First-principles data

formula & space group & system & method & remark & result \\
\hline
tetragonal CdSb₂O₆ & P4₂/mnm, No. 136 & (201) facet & r²SCAN & - & specific surface energy 1.16 J m⁻² \\
cubic PtOsEr₂ & Fm3̄m, No. 225 & - & r²SCAN & - & ΔH_f -0.81 eV atom⁻¹ \\
KSnAs & P-3m1 & face: (0 0 1) & r²SCAN+rVV10 & with most of the surface rearranged & contribution of {0001} to the surface area of the equilibrium crystal shape (ECS) 15 % \\
Tl2SrO2 & R-3m & - & rev-vdW-DF2 & - & total magnetic moment per atom 0.00 μ_B/atom \\
Ag3Mg2TaO6 & P63/mcm & - & r²SCAN & - & mean atomic volume 12.8 Å^3/atom \\
orthorhombic MoNF & Pmma, No. 51 & - & r²SCAN & - & computed band gap 0.00 eV \\
triclinic SrBa₃C₆ & P1̄, No. 2 & - & r²SCAN+rVV10 & - & bulk modulus B_0 56 GPa \\
orthorhombic Ni₄ScSi & Cmmm, No. 65 & (001) facet, spin-unpolarized & r²SCAN & - & specific surface energy 2.22 J m⁻² \\
orthorhombic In₂NH₂S₂Cl & Pmmn, No. 59 & - & HSE06+D3 & - & computed minimum direct energy gap 2.31 eV; computed energy gap including spin-orbit interaction 2.31 eV; density 4.31 g/cm³; signed distance to the hull of all other phases (positive above) 75 meV per atom \\
rhombohedral Ga₄CuRh₂ & R3m, No. 160 & spin-unpolarized & r²SCAN & - & mean atomic volume 14.7 Å^3/atom \\
monoclinic Cu₁₀Ag₁₂Li₁₂Se₃I₃₂ & P2, No. 3 & - & r²SCAN+rVV10 & - & mean atomic volume 32.7 Å^3/atom \\
orthorhombic Bi₄Ti₃La & Fmmm, No. 69 & - & r²SCAN+rVV10 & - & ΔH_f -0.57 eV atom⁻¹ \\